Calculations on a nearest-neighbor Ta_{Hf}–Mg_{Hf} pair in HfZrO4 (HZO) (Pc, no. 7) (polar orthorhombic phase, Hf and Zr in alternate (001) planes, charge -2, spin 1/2, about C1 symmetry, nucleus: Zr with 7 O at 2.04 to 2.27 Å, 3.41 Å from the atom with the most spin) with HSE06 (remark: hardly checked against measurements for such a metal; the isotropic part is numerically unsure by about 3 MHz; the isotropic part lacks core polarization) yield a ⁹¹Zr Fermi contact term A_iso of -9.00 MHz.